According to r2SCAN, Zr₃As in I4̄ has a V/N of 21 Å^3/atom.